Calculated properties

- HfTiN2 in R-3m: r2SCAN net magnetic moment μ 0.00 μ_B/atom